Calculated properties

The v_{Zr}× defect (9-fold site) in zirconium ruthenium silicide (ZrRuSi) [Cc, No. 9] (36-site supercell) was studied in AM05, where its density of states within about 0.4 eV of the Fermi level equals 0.436 states/eV per atom.
Within DD-r²SCANH, the Oᵢ× defect in cesium fluoride (CsF₂) [I4/mmm, No. 139] (30-site supercell) is found to have a computed widest gap near the Fermi level of 4.377 eV and a computed gap between filled and empty levels of 4.377 eV.
The (10-10) surface of Pd6Ge2Sb [P-62m] (18.5 Å film) was studied in HSE06 hybrid DFT, where its work function equals 4.56 eV.
The Au_{Mg} defect in ZnMgSi₂P₄ [I4̄, No. 82] (1/5 substitution) was studied in r2SCAN meta-GGA, where its substitution energy equals 1.94 eV.
intermetallic Ba₃Sr₂Pd [Immm, No. 71] was studied in GGA-PBEsol, where its density of states within about 0.4 eV of the Fermi level equals 1.057 states/eV per atom, its shear modulus (Hill average) equals 7.62 GPa, its Young's modulus (Hill average) equals 19.07 GPa and its Poisson's ratio (Hill average) equals 0.250.
Within PBEsol+DMFT, intermetallic MnZnGa₂ [P4/mmm, No. 123] is found to have a largest lasting moment of a d shell in the paramagnet of 2.836 μB and a largest instantaneous moment of a d shell of 3.135 μB.
Within HSE06 hybrid DFT, the Cu_{Zn} defect (site 1 of 3) in Zn₃Cd₅Se₆Te₂ [R3m, No. 160] (1/9 substitution) is found to have a computed gap between filled and empty levels of 0.000 eV.
The Ga_{Pt} defect in strontium titanium platinum oxide (Sr₂TiPtO₆) [I4/m, No. 87] (1/4 substitution) was studied in HSE06 hybrid DFT (remark: doubtful: it includes the strain energy of another functional's geometry), where its substitution energy equals -2.30 eV.
The v_{Rh}× defect in intermetallic RhPtAl₂ [Cmmm, No. 65] (vs. pure elements, 32 atoms/cell) was studied in PET-MAD-S 1.6 (machine-learned potential), where its formation energy equals 1.91 eV.
Within HISS, the (112̄0) surface plane of titanium rhodium nitride (Ti₂RhN) [R3̄m, No. 166] (thickness t = 4.4 Å) (remark: doubtful: it includes the strain energy of another functional's geometry) is found to have a surface energy of 2.54 J/m².
Within MACE-MPA-0 (machine-learned potential), Na3Li3Zn2NiO6 [P31m] is found to have a volume of 11.2 Å³ per atom.
Within GGA-PBEsol, the (11-20) surface of CdZnSe2 [R3m] (8.3 Å film) is found to have an electron affinity of 4.17 eV.
intermetallic Au₃Ag₂In₄(112̄0) surface [P3m1, No. 156] (thickness t = 9.0 Å) was studied in vdW-DF3-opt1, where its work function equals 4.55 eV.
Within r²SCAN+D3(BJ), Ga₈Te₃Se₅ [Cm, No. 8] is found to have a computed widest gap near the Fermi level of 1.052 eV and a computed gap between filled and empty levels of 1.052 eV.
Within HISS, the Ge_{Al} defect (next to 4 Pt) in intermetallic Pt₂CuAl₃ [P4̄m2, No. 115] (1/12 substitution) is found to have a density of states within about 0.4 eV of the Fermi level of 0.309 states/eV per atom.
Within MACE-MPA-0 (machine-learned potential), the Oᵢ× defect in strontium osmium oxide (Sr₂OsO₆) [P3̄, No. 147] (vs. pure elements, 27 atoms/cell) is found to have a formation energy of 0.82 eV.
tin mercury selenide (Sn₅HgSe₆) [C2/m, No. 12] was studied in GGA-PBEsol, where its formation energy equals -0.38 eV per atom.
Fe3PtNi2 [P4/mmm] was studied in r2SCAN meta-GGA, where its volume equals 12.2 Å³ per atom.
Within HSE06+D3, a sheet of Nb2Mo2O11 [R-3m] (2 layers) is found to have a cleavage energy of 0.41 J/m².
intermetallic Ni₃Cu [R3̄m, No. 166] was studied in MEAM (force field), where its volume equals 11.1 Å³ per atom.
Within GGA-PBEsol, intermetallic Ru₄FeIr₄(110) surface [I4/mmm, No. 139] (thickness t = 11.3 Å) is found to have a computed band gap of 0.00 eV.
SnCsFBr₂(010) surface [P2₁/m, No. 11] (thickness t = 6.6 Å) was studied in vdW-DF3-opt1 (remark: doubtful: the cells may differ in a second way, such as a distortion that only some of them made, so their differences needn't come from the stated change), where its computed band gap equals 3.27 eV.
Within r²SCAN+D3(BJ), a neutral Pt vacancy (next to 6 Se) in Nb2Pt3S8Se2 [P-3m1] (45-atom cell, from the pure elements) is found to have a formation energy of 3.03 eV.
Within HSE06+D3(BJ), an ultrathin sheet of BiSbSe₃ [Pmn2₁, No. 31] (3L) is found to have a computed band gap of 1.28 eV.